First-principles data

compound & case & functional & remark & result \\
\hline
CF2 adsorbed on the hydroxylated α-Al2O3 (0001) surface (15.3 bridging OH nm⁻²) & adsorbed without dissociation, 0.73/nm² & r2SCAN+rVV10 & - & Bader net charge on the adsorbed molecule or its fragments -0.25 e; adsorption-induced change in vacuum level, ΔE_vac 0.71 eV \\
F interstitial in amorphous In-Ga-O (In:Ga = 1:5) & site of a twofold-coordinated fluoride anion at charge -1, F–Ga and F–In distances of 1.96 and 2.22 Å respectively, Fermi energy at the conduction band edge, with respect to ½F2 & HSE06 hybrid DFT & a learned potential made the glass; not checked against measurements; one site in one model & defect formation energy, q = -1 -3.09 eV \\